Task: estimate the DFT-r2SCAN result for CuCmS₂ (P2₁/c).
Answer: NN Cu–S separation 2.31 Å and nearest-neighbour distance d(Cm–S) 2.80 Å